formula	space group	theory	theoretical widest band gap in the vicinity of the Fermi level [eV]	theoretical ε(lowest unoccupied) − ε(highest occupied) [eV]
ordered Ge0.5Si0.5O2	P21/c, no. 14	HSE06@PBE	4.979	4.979
ordered AlP0.375As0.625	Cm, no. 8	GGA-PBE	1.432	1.432